- ZrTaC2 [R-3m]: PBE formation enthalpy -0.84 eV/atom
- Mo4S3Te5 [P3m1], neutral O interstitial, 36-atom cell, from the pure elements: rev-vdW-DF2 E$_{f}$ -1.25 eV
- Al$_{2}$ScGaN$_{4}$ [Cm, no. 8]: PBEsol harmonic average of the effective mass of holes over crystal directions 0.682 m_0, Hill shear modulus 154.0 GPa, VRH-averaged elastic modulus E 378.7 GPa, maximum zone-centre phonon frequency ω$_{max}$ of the modelled cell 708.6 cm⁻¹, ν$_{VRH}$ 0.230, polycrystalline longitudinal sound velocity 9.371 km s⁻¹
- BiSb$_{3}$Se$_{2}$Te$_{4}$ [Pm, no. 6], 2D slab, 2 layers: PBE+D3(BJ) (remark: doubtful) IP 4.53 eV
- InNbSe2Te2 [P2/m], S substituting for Te, 1 in 8: rev-vdW-DF2 (remark: doubtful: the average over energy may be far from the value at the Fermi level itself, and can even change the other way) DOS within ~0.4 eV of E$_{F}$ 0.452 states/eV per atom
- Hg$_{6}$S$_{2}$Se$_{3}$Te [P3m1, no. 156], substitutional nitrogen impurity at the sulfur site (site 2 of 2), 1 in 8: PBE+D3(BJ) computed gap between the highest occupied and lowest unoccupied levels 0.000 eV
- TiCu (100) surface [Pnma, no. 62], 7.8 Å film: PBE E$_{surf}$ 1.77 J/m2
- YTi2S4I [P4/mmm], (101) surface, 8.3 Å film: PBEsol E$_{surf}$ 0.12 J/m2
- AgFeMo2O8 [P2], neutral Cu interstitial, 24-atom cell: r²SCAN (remark: not the ground state) computed maximum gap around the Fermi energy 0.342 eV, computed gap between the highest occupied and lowest unoccupied levels 0.000 eV
- Ca$_{5}$Si$_{3}$ [Fmmm, no. 69], substitutional tin impurity at the silicon site (8-fold site), 1 in 12: r²SCAN energy of substitution -0.95 eV
- NaAgClBr (11$\bar{2}$0) surface [R3m, no. 160], 6.1 Å film: HSE06@PBE conduction band minimum below the vacuum level 2.47 eV
- RbVCl$_{3}$ [P6$_{3}$/mmc, no. 194], substitutional sulfur impurity at the chlorine site, 16.7% S: PBEsol net spin magnetisation per cell 4.995 μ_B, maximum local spin moment 2.123 μ_B
- antimony selenide, neutral selenium-site vacancy (site 2 of 3) in a sheet, 30-atom cell: r²SCAN IP 5.10 eV
- delta-Ni$_{2}$Al$_{3}$ (0001) surface, 9.8 Å film: vdW-DF-C09 vacuum work function 3.97 eV
- NaMnP (100) surface [P4/nmm, no. 129], 9.4 Å film: PBE DOS within ~0.2 eV of E$_{F}$ 0.540 states/eV per atom, spin polarization near E$_{F}$ -28.93 %, maximum local spin moment 2.855 μ_B
- SrSi2 [P4132], (001) surface, 4.9 Å film: r²SCAN E$_{surf}$ 0.90 J/m2
- AlTaO4 [C2/c], (010) surface, 15.0 Å film: RPBE IP 6.81 eV
- AgO$_{4}$I (100) surface [I$\bar{4}$2m, no. 121], 7.8 Å film: RPBE IP 6.38 eV
- TiMoSSe$_{3}$ [P3m1, no. 156]: LDA DOS within ~0.4 eV of E$_{F}$ 0.285 states/eV per atom
- ordered Ta$_{2}$Se$_{0.5}$S$_{0.5}$ [P4mm, no. 99], 2D slab, 1 layer: PBEsol (remark: doubtful) vacuum work function 3.71 eV
- hexagonal germanium dioxide (0001) surface, 9.5 Å film: PBE+D3 (remark: doubtful: it includes the strain energy of another functional's geometry) E$_{surf}$ 0.89 J/m2
- PdAg$_{2}$ZnAl$_{4}$ (010) surface [Amm2, no. 38], 7.4 Å film: PBE DOS within ~0.2 eV of E$_{F}$ 0.316 states/eV per atom
- LiSbTe$_{2}$ (11$\bar{2}$0) surface [R$\bar{3}$m, no. 166], 8.5 Å film: PBEsol IP 4.65 eV
- Ba2AlSb [Amm2], neutral Ba vacancy (next to 4 Al, 8 Ba and 3 Sb), 32-atom cell, from the pure elements: PBE E$_{f}$ 1.97 eV